DFT results

[r2SCAN meta-GGA] tetragonal Sc₂HfInC (P4/mmm), uniaxial [110] strain of +1.5%, laterally clamped (remark: without LO-TO splitting): ω_max(Γ) = 533 1/cm